Simulation summary

| compound | case | functional | mean distance from N to 3 Ga neighbours (for the defect's N, 64-site cell, one k-point) [Å] |
|---|---|---|---|
| zincblende GaAs | nitrogen substituting for arsenic adjacent to tin substituting for gallium (NAs–SnGa), 0 charge state, C_3v configuration | HSE06 at r2SCAN's lattice | 2.032 |